Simulation summary

With WC, we obtain for cubic Ba2RuInO6 [No. 225] (remark: not the ground state) a largest spin moment on one atom of 1.834 μB.

Calculations on neutral antisite sulfur on the nitrogen sublattice (site 2 of 3) in triclinic VS2N3Br2 [No. 2] (32-atom cell) with r2SCAN+D3(BJ) (remark: doubtful: differences from other cells or methods may come from unequal k-meshes, smearings or other settings) yield a largest spin moment on one atom of 0.947 μB.

Calculations on orthorhombic MnV2WO8 [No. 65] with HSE06 yield a largest spin moment on one atom of 4.356 μB.

With r²SCAN, we obtain for rhombohedral Sr2FeAuO6 [No. 148] (remark: not the ground state) a largest spin moment on one atom of 3.808 μB.

With HISS, we obtain for a thin film exposing the (010) face of Sr2FeTaO6 (about 11 Å thick) (remark: not the ground state) a largest spin moment on one atom of 4.178 μB.

With PBEsol, we obtain for monoclinic nickel pyrophosphate [No. 12] (remark: not the ground state) a largest spin moment on one atom of 1.630 μB.

With PBEsol, we obtain for a neutral hydrogen monovacancy (site 2 of 2) in triclinic H2CuSeO5 [No. 2] (36-atom cell) a largest spin moment on one atom of 0.656 μB.

With HSEsol, we obtain for a (010)-oriented monoclinic Y2CrMnO6 surface [No. 14] (5.6 Å film) (remark: not the ground state) a largest spin moment on one atom of 3.337 μB.

Calculations on the (11-20) surface of BaRhTeO6 [P312] (5.2 Å film) with HISS yield a largest spin moment on one atom of 0.450 μB.

Calculations on a neutral Mo interstitial in MoO2Cl2 [Cc] (30-atom cell) with rVV10 (remark: doubtful: the result may have an error that comes from the set-up or the analysis) yield a largest spin moment on one atom of 1.789 μB.

Calculations on monoclinic iron(II) niobate [No. 12] with r²SCAN yield a largest spin moment on one atom of 3.635 μB. When FeNb2O6 (Pbcn) is measured, the ordered moment is 3.87 μB (for Fe, 4.2 K).

With HSE06, we obtain for hexagonal Mn2Te3 [No. 193] a largest spin moment on one atom of 4.023 μB.